Computed values

At the r²SCAN + spin-orbit coupling + Boltzmann transport with a constant mean free path level, PbZn5La2 in Cmcm, orthorhombic (r2SCAN-relaxed structure, a < c < b) (remark: the same calculation in r2SCAN missed its lab check; so anisotropic that a polycrystal's value can lie far from the mean) shows a 1/(e·abs(mean RH)) at 295 K of 2.20 ×10²² cm⁻³ and a Hall mobility μH at 295 K per nanometer of mean free path of 1.03 cm² V⁻¹ s⁻¹.
According to binary-encounter-Bethe (BEB) theory on Hartree-Fock orbitals with an ωB97M-V threshold, gaseous GeCl2(OH)2 (name: dichlorodihydroxygermane) (remark: not checked against measurements) has a σ_ion (total, electron impact, 12 eV) of 0.00751 Å², a σ_ion (total, electron impact, 15 eV) of 0.738 Å², a σ_ion (total, electron impact, 20 eV) of 3.18 Å², a σ_ion (total, electron impact, 30 eV) of 7.00 Å², a σ_ion (total, electron impact, 50 eV) of 10.5 Å² and a σ_ion (total, electron impact, 70 eV) of 11.4 Å².
At the ωB97M-V//ωB97X-D3(BJ) level, the electron-attachment-induced fragmentation of vapor-phase CF3NO into CF2NO⁻ and neutral F (parent molecule: trifluoronitrosomethane) (remark: not checked against measurements) shows a thermodynamic energy threshold E_thr at 0 K of 2.26 eV.
According to r²SCAN on r²SCAN+rVV10 geometries, an N atom (bonded to 2 C and Sn; accepting an H bond from O) of intact adsorbed Sn(NMe2)4 on amorphous InGaZnO4 with 6.9 OH per nm² (coverage 0.86 per nm²) (remark: one small patch, and a learned potential made the glass; the surface is metastable, as it has a lower form; at best metastable, as a reacted form is lower) has a ground-state Bader charge of N of -1.25 e, a N Bader charge (core-hole state, incl. hole charge) of -1.18 e and a ΔN_Bader of the adsorbate (core-hole state minus ground state, overestimates charge transfer) of 0.18.
At the transition-state theory on optB88-vdW//r²SCAN+rVV10 (no better than guessing on published processes) level, the initial uptake of Hf(NO3)4 after the inhibitor acetylacetone (enol) (100 Pa; a full layer wherever it stays) on pair of bare W(110) and, as its reference, amorphous SiO2 with 4.1 OH/nm² (precursor pressure of 10 Pa) (remark: r2SCAN+rVV10 missed its lab check on sticking probabilities; first steps on ideal surfaces, not a film's selectivity; one patch of a glass that a learned potential made; the limits are for a further step that takes 1 s or no time; the slab has a lower form; this approach missed its lab check on selectivity; uptake on W(110) may be too high) shows a lower limit of log10 of the uptake-rate ratio W(110)/SiO2 at 150 °C of 0.0 and an upper limit of the common logarithm of the uptake rate on W(110) divided by that on SiO2, 150 °C of 1.5.
At the PBE0-D3(BJ)//ωB97X-D3(BJ) level, the gas-phase protolysis Ru(CH3)Cp(CO)2 + CH3OH → Ru(CH3O)Cp(CO)2 + CH4 (remark: the same calculation in ωB97M-V missed its lab check on activation energies) shows an activation enthalpy ΔH‡ at 298 K for the singlet pathway from isolated reactants of 196.6 kJ mol⁻¹.
According to RPBE//r²SCAN+rVV10, the removal of one surface atom as TiO2(g) on TiN(100) surface carrying 11.2 adsorbed oxygen atoms per nm², with no adsorbates beforehand (lateral cell area of 0.71 nm²) (remark: not checked against measurements; a rebuilt layer, which a real surface needn't reach; an upper bound; the slab may be too thin) has a ΔE_removal at the most favorable site found, with any ligands drawn from the surface of 6.96 eV.
According to transition-state theory on r²SCAN+rVV10, the reaction Si-O + HBr → Si-Br + H-O of one molecule with one Si-O bond in organosilicate glass (SiCOH) with CH2 as a quarter of its bridges (modelled as Si32C16O48H32) (at one 1.6 Å bond picked as typical, with the attacked Si bonded to 4 O, and the leaving O to 2 Si at an angle of 158° to the bond) (remark: not checked against measurements; the glass is a bond-switching model; may be several orders of magnitude too high; the attacked bond doesn't fully break; no tunnelling or back reaction) has a decadic logarithm of the rate coefficient in s⁻¹ for a molecule in the site neighbouring the bond at 25 °C of -23.1 and a base-10 logarithm of the per-bond reaction rate in s⁻¹ under equilibrium with the gas phase (p = 1 bar, T = 25 °C) of -24.3.
According to r²SCAN+rVV10, HI on clean anatase TiO2(101) (molecularly adsorbed at 0.86 per nm²) (remark: at best metastable, as a reacted form is lower in r2SCAN+rVV10) has a surface deformation energy of 0.11 eV, a ΔE_def of the adsorbate of 0.02 eV, an interaction energy of the deformed adsorbate and surface of -0.67 eV, a nonlocal dispersion contribution to the adsorption energy of -0.20 eV, a ΔZPE_ads of 0.04 eV and a highest-frequency harmonic mode of the adsorbate of 1814 cm-1.
At the r²SCAN + Boltzmann transport with electron-phonon scattering level, CrB-type PtHf (axes a < c < b) (remark: this method missed its lab check on Hall coefficients for a constant mean free path; the lattice has imaginary phonons at 295 K in one or more functionals) shows a low-field ordinary Hall constant at 295 K for a field applied along the a direction (positive if hole-like) of -5.09 ×10⁻¹⁰ m³/C, a weak-field ordinary Hall coefficient at 295 K with the magnetic field along the b axis of -4.39 ×10⁻¹⁰ m³/C, an ordinary Hall coefficient R0 in the low-field limit (T = 295 K, H ∥ c, negative for electrons) of -3.71 ×10⁻¹⁰ m³/C, a directional mean of the ordinary Hall coefficient for ωcτ ≪ 1 at 295 K (RH < 0 for electrons) of -4.40 ×10⁻¹⁰ m³/C and a Hall mobility μH limited by electron-phonon scattering (T = 295 K, from orientationally averaged quantities) of 23 cm² V⁻¹ s⁻¹.
According to rev-vdW-DF2//r²SCAN+rVV10, the reaction Hf(NMe2)4 → Hf(NMe2)3* + NMe2* (Hf(NMe2)4 = tetrakis(dimethylamido)hafnium) at a full inhibitor layer of ethanol (bound by EtOH → C2H5O* + ½ H2; 6.7 per nm²), less one molecule per cell, on clean (110) facet of W (lateral cell area: 1.48 nm²) (remark: not checked against measurements; from a constrained structure, not a true saddle; the reference layer relaxed to a lower form) has a transition-state level, with the zero of energy at the separated reactants of 2.53 eV and an inhibitor-induced shift in transition-state energy (inhibited minus uninhibited surface, each at its best site) of 5.53 eV.
According to rev-vdW-DF2, the reaction AlH(N(CH3)3)* → AlH* + N(CH3)3* on Al-terminated RuAl(100) (remark: this method missed its lab check; no saddle was found on the path) has a proposed-path barrier height above the adsorbed initial state of 0.24 eV.